{"formula": "monoclinic HfO2", "case": "W_i, in the energetically most favorable arrangement on its migration route", "xc": "hybrid DFT (HSE06)", "remark": "a rival form or path lies close; not checked against measurements", "V_rel (q = +2, E_F = VBM) [Å3]": 13.5, "relaxation volume (charge state +2, electron reservoir at the CBM) [Å3]": 13.6}